| crystal | space group | system | method | calculated band gap [eV] |
|---|---|---|---|---|
| VPd7 | I4/mmm | - | PBEsol+DMFT | 0.00 |
| C6H18F2N2Pd | C2/m | - | r²SCANh | 3.69 |
| Ag$_{3}$TlZrS$_{4}$ | P$\bar{4}$3m, cubic | +1% (001) biaxial strain, out-of-plane dimension fixed | optB88-vdW | 1.90 |
| Lu$_{2}$OS$_{2}$ | P2$_{1}$/c, monoclinic | under 10 GPa | HSE06 | 3.61 |
| YCuZnGe$_{2}$ | I4mm, tetragonal | - | r²SCAN | 0.00 |
| PtHgF6 | R-3 | -1.6% uniaxial strain along [0001] | DD-RSH-CAM | 6.14 |
| Ni$_{2}$AgCu$_{4}$ | Imm2, orthorhombic | - | r²SCAN | 0.00 |
| C$_{6}$H$_{14}$Cl$_{2}$N$_{2}$O$_{2}$Zn | P$\bar{1}$, triclinic | - | HSE06+D3(BJ) | 5.73 |
| Mg$_{2}$Ga$_{2}$O$_{5}$ | P6$_{3}$/mmc, hexagonal | in the unit cell of Mg$_{2}$In$_{2}$O$_{5}$ | RS-DDH | 3.25 |
| Y$_{2}$Pt$_{2}$Co | Immm, orthorhombic | under 15 GPa | r²SCAN | 0.00 |
| Pb$_{5}$SO$_{8}$ | P2$_{1}$/c, monoclinic | +1% isotropic strain within the (001) plane | GW (G₀W₀@PBE) | 3.14 |
| CO2 | Pbcn | at 2 GPa | HISS | 9.51 |